Calculated properties

Ca2AgIn8 in P4/mmm was studied in HSE06 hybrid DFT, where its electronic DOS in a window of about ±0.4 eV centered on the Fermi energy equals 0.380 states/eV per atom.
Within PET-OMAD-S (machine-learned potential), Au5Ga2Ge2 in C2/m is found to have an E_form of -0.1 eV per atom.
CaMn2NAs in Cmcm was studied in r2SCAN0, where its calculated largest energy gap near the Fermi level equals 2.478 eV, its calculated ε(lowest unoccupied) − ε(highest occupied) equals 2.478 eV and its max. atomic spin moment ms equals 3.742 Bohr magnetons.
The (10-10) surface of Sc4RhPd2Au in R-3m (4.0 Å film) was studied in PET-OMAD-S (machine-learned potential), where its surface formation energy equals 1.5 J/m^2.
Ti2IrSi2 in P4/mbm was studied in N12, where its calculated E_gap equals 0.0 eV.
Within rVV10, a substitutional As impurity at the Te site (As(Te)) (site 4 of 4) in HfSnS2Te2 in P3m1 (1 in every 12 substituted) is found to have a substitution energy E_sub of 0.6 eV.
Cu3AlGa2Te6 in P31m was studied in OFR2, where its electronic DOS in a window of about ±0.4 eV centered on the Fermi energy equals 0.250 states/eV per atom.
In substituting for Zn (site 2 of 2) in BeHgZn2Te4 in I-4 (1 in 10) was studied in PET-OMat-S (machine-learned potential), where its substitution energy E_sub equals 0.6 eV.
Within DFT (PBEsol), MgNi3 in C2/m is found to have an electronic DOS in a window of about ±0.4 eV centered on the Fermi energy of 1.151 states/eV per atom, an electron spin polarization in an energy window around EF of -3.50 % and a max. atomic spin moment ms of 0.062 Bohr magnetons.
Sc6Zr2O in C2/m was studied in DFT (PBEsol), where its E_form equals -0.7 eV per atom.
Within DFT-LDA, LiNa2F4 in Fd-3m is found to have an electronic DOS in a window of about ±0.4 eV centered on the Fermi energy of 1.689 states/eV per atom.
The (100) surface plane of paramontroseite VO2 in Pnma (d_slab = 13.9 Å) was studied in r2SCAN meta-GGA, where its surface formation energy equals 0.5 J/m^2.
MnCrFe4Pt2Pd4 in P-1 was studied in PET-OMat-S (machine-learned potential), where its arithmetic mean of the Voigt and Reuss shear moduli equals 72.53 GPa, its Hill-averaged Young's modulus equals 185.6 GPa, its ω_max(Γ) of the simulation cell equals 238.0 cm^-1, its ΔE_mix vs. C2/m MnFe2PtPd2 and C2/m CrFe2PtPd2 equals -0.362 meV per atom, its polycrystalline Poisson's ratio ν (Hill average) equals 0.280 and its longitudinal acoustic velocity (polycrystalline average) equals 4.606 km/s.
Within r2SCAN meta-GGA, CaSc2Pd2 in P4/mbm is found to have an E_form of -0.7 eV per atom.
Neutral interstitial Ca (Ca(i)) in CaPtPdAl2 in P4/nmm (supercell size: 30 atoms) was studied in r2SCAN meta-GGA, where its largest displacement magnitude among host-lattice atoms equals 2.396 Å.
The (001) surface plane of Ta2AlO6 in P42/mnm (d_slab = 17.9 Å) was studied in PET-OMat-S (machine-learned potential), where its surface formation energy equals 1.5 J/m^2.
Within HSE06+D3(BJ), a neutral missing Pt atom (V(Pt)) (site 3 of 3) in HfPt3Se6Te2 in P3m1 (supercell size: 36 atoms) is found to have an electronic DOS in a window of about ±0.4 eV centered on the Fermi energy of 0.264 states/eV per atom.
Within MS-PBEl, a 2D form of AlAsSiS in P3m1 (3L) is found to have an electron band mass of 0.73 mₑ.
Experiment gives Al0.2Ga0.8As (alloy, F-43m) a band gap of 1.7 eV (film, host layers of quantum well solar cell). Within HSE06@PBE, the (010) surface plane of Ga4AlAs5 in Cm (d_slab = 8.1 Å) is found to have a calculated E_gap of 1.7 eV.
Within DFT (PBEsol), Ga substituting for Si in Sc3Zn4Si2 in P31m (1 in 6) is found to have an electronic DOS in a window of about ±0.4 eV centered on the Fermi energy of 0.326 states/eV per atom.
A neutral missing Al atom (V(Al)) in BaAg2AlSe4 in I222 (32-atom simulation cell, with respect to the elemental phases) was studied in SCAN+rVV10 (remark: doubtful: it includes the strain energy of another functional's geometry), where its formation energy equals 4.7 eV.
AuInSb in F-43m was studied in PET-OMat-S (machine-learned potential) (remark: without LO-TO splitting), where its highest Γ-point phonon frequency equals 91 cm^-1.
A neutral Cu interstitial in Ca2Pt7CuP3 in I-4m2 (26-atom cell) was studied in r2SCAN meta-GGA, where its largest displacement magnitude among host-lattice atoms equals 0.167 Å.
MoGeSi in P4/mmm was studied in DFT (PBEsol), where its mean atomic volume equals 14 Å³/atom.